DFT results

| formula | space group | theory | resistivity × MFP, worst axis [×10⁻¹⁶ Ω m²] |
|---|---|---|---|
| La₆Ag₅Al | #65 | r2SCAN | 21.4 |